Simulation summary

r2SCAN+rVV10 predicts that the reaction Si-N + NH3 → Si-NH2 + H-N of one molecule with one Si-N bond in a-Si4O5N2 (at one 1.81 Å bond picked for a low transition state, with the attacked Si bonded to 2 O and 2 N, and the leaving N to 3 Si at angles of 86° and 150° to the bond, in the product) (remark: a learned potential made the glass) has a distance from the attacked Si to the leaving N of 2.75 Å, a distance from the attacked Si to the molecule's N of 1.70 Å, a distance from the molecule's N to the transferred H of 3.09 Å and a distance from the leaving N to the transferred H of 1.02 Å. r2SCAN + Boltzmann transport with a constant relaxation time gives BaAu2In2 in Pnma (r2SCAN structure, axes b < a < c) (remark: this method missed its lab check on Hall coefficients for a constant mean free path; so anisotropic that a polycrystal's value can lie far from the mean) an ordinary weak-field Hall coefficient at 295 K (negative if electron-like) (field along a) of 3.46 ×10⁻¹⁰ m³/C, an ordinary weak-field Hall coefficient at 295 K (negative if electron-like) (field along b) of 8.77 ×10⁻¹⁰ m³/C, an ordinary weak-field Hall coefficient at 295 K (negative if electron-like) (field along c) of 4.81 ×10⁻¹⁰ m³/C and an ordinary weak-field Hall coefficient at 295 K (negative if electron-like) (averaged over directions) of 5.68 ×10⁻¹⁰ m³/C. HISS predicts that F_O in amorphous In-Ga-Zn-O (In:Ga:Zn = 1:3:2) (nearest neighbors of the original O atom: Ga (1.84 Å), Zn (1.98 Å), Ga (2.01 Å), Zn (2.16 Å)) (remark: a learned potential made the glass; not checked against measurements; one site in one model) has a reaction energy of filling the O vacancy (negative if favourable) (from ½F2, charge 0 when empty and +1 when filled, Fermi level at the conduction band minimum) of -3.98 eV and a reaction energy of filling the O vacancy (negative if favourable) (from ½F2, charge +2 when empty and +1 when filled, Fermi level at the conduction band minimum) of -4.51 eV. ωB97M-V/SMD//B3LYP-D4 with 12 explicit outer waters plus a DLPNO-CCSD(T) correction found without them predicts that the aqueous equilibrium [VOF2(OH)(H2O)2] ⇌ [VO2F2]⁻ + 2 H2O + H⁺ (remark: the same calculation in ωB97M-V/SMD missed its lab check; the method's mean absolute error on like measurements is 1.9 log units; a species may have a lower form; a large T1 diagnostic) has a pKa at 25 °C of -0.6. r2SCAN ΔSCF predicts that an N atom (bonded to 6 Ti at 2.00 to 2.21 Å; bonded to the added Ti; in the electrode's outer plane against the amorphous HfO2) at Ti on Hf's site (2.1 Å into the amorphous HfO2 from the electrode's outer plane) in a stack of a-HfO2/a-SiO2 capacitor with TiN(001) top and bottom electrodes and an extra 1.7 O atoms per nm² (remark: atoms' shifts narrowly missed their lab check; one small model of the interface; includes a wider rearrangement of the stack) has a core-level N 1s binding energy (from the Fermi level, calibrated to one measured line) of 397.34 eV and a core-level N 1s binding-energy shift (relative to the mean line inside the electrode without the defect) of 0.16 eV. r2SCAN+rVV10 predicts that Ga-doped wurtzite Al0.75Sc0.25N with Ga on 8.33% of cation sites (σ = 0, Al32Sc12Ga4N48 SQS (one configuration), lowest path found for P reversal of 48 f.u., no constraint on the path) has a volume per cation site (at the transition state) of 22.88 Å³, a c/a ratio (at the transition state) of 1.548 and a calculated band gap (at the transition state) of 3.17 eV. DFT-PBEsol predicts that Hf0.5Zr0.5O2 in the tetragonal P42/nmc structure with Y replacing 6.25% of the cations, charge-balanced by vacancies on 1.56% of the O sites (Hf15Zr15Y2O63 SQS supercell, one configuration, matched to the polar phase's (001) plane at +1% biaxial strain, own lowest-energy orientation) (remark: not checked against measurements; the tetragonal cell is distorted, and is tetragonal only on average) has a shortest edge of the pseudocubic cell of 5.070 Å, a middle edge of the pseudocubic cell of 5.100 Å and a longest edge of the pseudocubic cell of 5.306 Å. HSE06-D3(BJ)//r2SCAN+rVV10 predicts that the reaction O-H* + BCl3 → O-BCl2* + HCl on amorphous Si2N2O surface model with NH2, OH and NH groups at respective areal densities of 1.7, 3.4 and 3.4 nm⁻² (1.18 nm² periodic slab model) (remark: not checked against measurements; its edge-sharing tetrahedra may be unusually reactive; one patch of a glass that a learned potential made; the slab has a lower form) has a reaction energy (from the separated reactants to the separated products) of -0.88 eV. ωB97M-V//ωB97X-D3(BJ) gives gaseous Ru(Me-amd)2(CO)2 (name: dicarbonylbis(N,N'-dimethylacetamidinato)ruthenium) (remark: not checked against measurements) a vertical ionization energy of 7.05 eV, an adiabatic ionization energy of 6.75 eV, an adiabatic electron affinity of 0.22 eV and an anion vertical detachment energy of 1.99 eV. RPBE on rescaled PBEsol geometries gives an unsupported 1.2-nm-thick nanosheet with (110) faces, made of cobalt aluminide in Pm-3m, no. 221 (6 atomic layers thick, top surface covered by an ordered nitrogen overlayer at 8.9 atoms nm⁻², T = 300 K, current ∥ [001]) (remark: not checked against measurements) a ballistic conductance per width (Fermi level shifted by -0.2 eV) of 9.47 G₀/nm, a ballistic conductance per width (Fermi level shifted by -0.1 eV) of 8.76 G₀/nm, a ballistic conductance per width (Fermi level shifted by +0.1 eV) of 7.64 G₀/nm and a ballistic conductance per width (Fermi level shifted by +0.2 eV) of 8.38 G₀/nm. PBEsol on HSE06 geometries predicts that a Si dangling bond (backed by two Si and one Ge) (charge 0; spin moment 1 μB; 0.5 Å into the Si0.75Ge0.25 from the Si0.75Ge0.25/SiO2 interface at the channel's upper face; nearest its centre are Si at 0.0 Å, Si at 2.3 Å and Ge at 2.4 Å) in a stack of HfO2/SiO2 gate stack on Si0.75Ge0.25(001) biaxially strained to Si (remark: atoms' shifts narrowly missed their lab check; one small model of the interface; the alloy is an ordered stand-in) has an initial-state O 1s binding-energy shift caused by the defect (one atom 4.3 Å from the defect's centre) of -0.01 eV. DFT-HSE06 gives a N-for-P substitution (N_P) in cubic indium(III) phosphide in F-43m, no. 216 (Δμi = 0 for all elements, relative to the elemental phases) (remark: not checked against measurements) a formation energy with Fermi level in mid gap of 1.69 eV, a most stable charge with Fermi level in mid gap of 0.00 e and a formation energy with Fermi level at valence band top (charge 0) of 1.69 eV. r2SCAN+rVV10 gives AlMe2Cl adsorbed on Ge(100)-(2×1), with one SH and one H on each dimer, and every SH on the same side of the row (undissociated, 0.78 molecules/nm²) (remark: not checked against measurements; counts from the monomer, though the vapour can be largely dimers) an adsorption energy (negative if bound) of -1.02 eV. B3LYP-D4/C-PCM gives the first transition state in the aqueous oxidation of the In-As bond of In(OH)2(H2O)-AsH2 (a cluster model of InAs) by H2O2 with H3O⁺ (3 further explicit waters, etchant at 1 mol/L, its parts already together, multistep oxidation; at this point: As-O forms, O-O breaks and 2 H transfers) a In-As distance (bond to the leaving group) of 2.585 Å and a magnitude of the imaginary frequency of 528 cm-1. HSE06+rVV10 on r2SCAN+rVV10 geometries predicts that one Rh atom on free-standing monolayer h-BN with a single N vacancy (remark: the same calculation in r2SCAN+rVV10 missed its lab check) has a binding energy (at its deepest site, against the free atom, positive if bound) of 7.10 eV, an energy relative to the free atom (at the transition state for passing through) of -2.79 eV, an energy relative to an adatom on the pristine sheet (at its deepest site) of -6.15 eV and an energy relative to an adatom on the pristine sheet (at the transition state for passing through) of -1.84 eV. optB88-vdW//rev-vdW-DF2 predicts that the elementary step Al(CH3)3I* + ScI2* → Al(CH3)2I* + Sc(CH3)I2* on Al/Sc-terminated Al3Sc(111) (remark: the same calculation in rev-vdW-DF2 missed its lab check; an adsorbate has partly split; the saddle is only one stage's, and another may be higher; DFT didn't follow the whole path) has an activation barrier from the separately adsorbed reactants of 0.20 eV. RPBE//rev-vdW-DF2 predicts that the reaction N(CH3)2* + N2H4* → HN(CH3)2* + NH2NH* on N-terminated ε-TaN(10-11) has an activation barrier from the separately adsorbed reactants of 0.40 eV. harmonic transition-state theory on r2SCAN+rVV10//rev-vdW-DF2 predicts that the dissociation of adsorbed OBO into adsorbed BO and O on Ir(111) (remark: the same calculation in rev-vdW-DF2 missed its lab check on barriers) has a log10 of the forward rate constant in s⁻¹ (200 °C) of -3.7, a log10 of the forward rate constant in s⁻¹ (300 °C) of -0.8, a log10 of the forward rate constant in s⁻¹ (400 °C) of 1.2 and a log10 of the backward rate constant in s⁻¹ (300 °C, per site at unit coverages) of 4.7. ωB97X-D3(BJ) gives gaseous Zr(OiPr)2⁺ (doublet, cation of: diisopropoxozirconium) a Zr-O distance (center to ligand) of 1.843 Å and a O-Zr-O angle of 111 degrees. DFT-r2SCAN predicts that the P-Sn pair (P_Si–Sn_Si) in alpha-quartz silicon dioxide in P3221, no. 154 (charge +1, C1 symmetry, atom: the defect's P, with 4 O as neighbours) has an on-site force constant (stiffest axis, with all other atoms held) of 68.7 eV/Å², an on-site force constant (middle axis, with all other atoms held) of 65.5 eV/Å² and an on-site force constant (softest axis, with all other atoms held) of 62.2 eV/Å². ωB97M-V//ωB97X-D3(BJ) predicts that the gas-phase dissociative electron attachment e⁻ + PGMEA → CH3CHOC(O)CH3 + CH2OMe⁻ (rearranged) (parent molecule: 1-methoxy-2-propyl acetate) (remark: not checked against measurements) has a thermochemical threshold energy at 0 K of 1.80 eV. transition-state theory on rev-vdW-DF2//r2SCAN+rVV10 predicts that the reaction BuNH2 → C4H10N* + H* (by C-H scission, with the H going to the surface's N; BuNH2 = butylamine) on pristine (100) surface of TiN (supercell area 1.16 nm², p_gas = 10 Pa) (remark: this method missed its lab check on sticking probabilities; with estimated vibrations) has a log10 of the rate constant of the reaction from the adsorbed state in s⁻¹ (250 °C) of 1.2. DFT-r2SCAN predicts that an O atom (bonded to 2 Ga and 1 Zn; 3.80 Å from the defect) at an O vacancy (charge +2; the missing O was bonded to 2 In, 1 Ga and 1 Zn; nearest metals Ga at 2.1 Å, In at 2.2 Å, In at 2.7 Å, Zn at 2.9 Å and Ga at 3.1 Å) in low-density a-InGaZnO4 (ρ = 4.75 g/cm³) (remark: not checked against measurements; a learned potential made the glass; includes a lasting rearrangement of the glass; without the cell's charged background, about 0.2 eV higher per unit of positive charge; with the core hole its sign may differ) has an initial-state O 1s binding-energy shift (relative to its element's mean in the defect-free film) of 0.30 eV and an initial-state O 1s binding-energy shift (relative to the same atom without the defect) of 0.18 eV. r2SCAN+rVV10 predicts that tetragonal (P42/nmc) HfO2 with Ca on 6.25% of the cation sites and Mo on 6.25% of the cation sites (stress-free, one quasi-random Hf28Ca2Mo2O64 cell) (remark: the tetragonal cell is distorted, and is tetragonal only on average) has an effective coordination number of O of 3.1 and a mean bond length of O of 2.102 Å. ωB97M-V/SMD//B3LYP-D4 predicts that the transition state in the aqueous cleavage of the Ti-O bond of Ti(OH)3-OTi(OH)3 (a cluster model of TiO2) by NH2OH (by its O) (3 further explicit waters, etchant at 1 mol/L, direct path with no adduct; at this point: Ti-O forms and Ti-O breaks) has a Ti-O Wiberg bond order (bond to the leaving group) of 0.19, an intrinsic atomic orbital charge on the central Ti of 1.45 e and an intrinsic atomic orbital charge on the leaving O of -0.80 e. PBE0-D3(BJ)//ωB97X-D3(BJ) predicts that CrO2F → CrO2 + F (gas phase) (remark: not checked against measurements; the double hybrid and the other functionals disagree) has a bond dissociation energy at 0 K of 4.74 eV. r2SCAN+rVV10 gives the band of the rock of CH3 bonded to C (mixed with the C-C stretch of CH3 bonded to C; rock of CH3 bonded to N; the 2nd highest in wavenumber of 4 such; 4 modes per cell) at the reacting site after the step Si-H* + Hf(NEtMe)4 → Si-Hf(NEtMe)3* + HNEtMe on hydrogen-terminated silicon (100)-(2×1) with one hydrogen atom at each end of every dimer (slab model with a cell area of 1.2 nm²) (remark: the product may have lower forms) a harmonic wavenumber of the band's lowest mode of 1071 cm-1, a harmonic wavenumber of the band's highest mode of 1097 cm-1, a harmonic wavenumber (as seen by a field normal to the surface) of 1083 cm-1 and a harmonic wavenumber (as seen by a field parallel to the surface) of 1075 cm-1. r2SCAN+rVV10//rev-vdW-DF2 predicts that the (100) surface of IrAl in Pm-3m (outer planes as cut: Al/Ir/Al/Ir at depths of 0.0/1.5/3.0/4.5 Å) (remark: not checked against measurements) has a work function of 4.29 eV. CCSD(T)//PBE0-D3(BJ) predicts that the gas-phase reaction TaCl5 + H2 → TaHCl4 + HCl (remark: not checked against measurements) has a reaction enthalpy at 298 K of 109.1 kJ/mol. optB88-vdW//rev-vdW-DF2 gives the reaction Ru(acac)2(CO)2(g) + 25/2 O2(g) → Ru(s) + 12 CO2(g) + 7 H2O(g) (acac: acetylacetonate) (remark: this method missed its lab check, putting depositions too far uphill) an electronic reaction energy of -50.94 eV, a reaction free energy with each gas at 1 bar (200 °C) of -54.11 eV, a reaction free energy with each gas at 1 bar (300 °C) of -54.80 eV and a reaction free energy with each gas at 1 bar (400 °C) of -55.49 eV. HSE06-D3//r2SCAN+rVV10 gives OH on bare, buckled-dimer Si0.5Ge0.5(100) with p(2×2) periodicity (undissociated, 0.82 molecules/nm²) (remark: the same calculation in r2SCAN+rVV10 missed its lab check; one random arrangement of the alloy) an adsorption energy (negative if bound) of -4.26 eV. r2SCAN+rVV10 gives Mo6 cluster on Ag(111) (lowest-energy 2D structure, lying flat) (remark: the program warned about an electronic state) a shortest Mo-Mo distance within the cluster of 2.14 Å, a shortest distance to a surface Ag atom of 2.77 Å, a net Bader charge on the cluster of 1.13 e, a net Hirshfeld spin moment on the cluster of 0.1 μB and an adhesion energy against the free cluster frozen in this shape (positive if bound) of 8.74 eV.